{"formula": "a free-standing (001) film of 6 cation layers cut from polar orthorhombic (Pca21) Hf0.5Zr0.5O2", "case": "polar axis c, Hf and Zr in alternate planes, at +3% biaxial strain, bare, faces named by its polarization as cut", "xc": "r2SCAN+rVV10", "remark": "not checked against measurements; the film left that phase as it relaxed, and what it became depends on the search", "mean bond length in cation layer 1 (counted from the polarization's positive face) [Å]": 2.080, "mean bond length in cation layer 2 (counted from the polarization's positive face) [Å]": 2.135, "mean bond length in cation layer 3 (counted from the polarization's positive face) [Å]": 2.139, "mean bond length in cation layer 4 (counted from the polarization's positive face) [Å]": 2.139, "mean bond length in cation layer 5 (counted from the polarization's positive face) [Å]": 2.135, "mean bond length in cation layer 6 (counted from the polarization's positive face) [Å]": 2.080}
{"formula": "freestanding (001)-oriented HfO2 thin film 5 cation layers thick, cut from the ferroelectric orthorhombic Pca2_1 phase", "case": "polar axis along c, clean surfaces, labeled by the as-cut polarization", "xc": "r2SCAN+rVV10", "remark": "not checked against measurements; the film left that phase as it relaxed, and what it became depends on the search", "mean bond length in cation layer 1 (counted from the polarization's positive face) [Å]": 2.048, "mean bond length in cation layer 2 (counted from the polarization's positive face) [Å]": 2.105, "mean bond length in cation layer 3 (counted from the polarization's positive face) [Å]": 2.112, "mean bond length in cation layer 4 (counted from the polarization's positive face) [Å]": 2.085, "mean bond length in cation layer 5 (counted from the polarization's positive face) [Å]": 2.033}